{"compound": "SnCuO2", "space_group": "P4mm", "system": "+4.5% uniaxial deformation along [001]", "method": "PBE+D3(BJ)", "remark": "doubtful", "c lattice constant [Å]": 4.242}
{"compound": "NbYO4", "space_group": "P-4m2", "method": "GGA-PBE", "remark": "doubtful", "CBM effective mass [mₑ]": 0.62}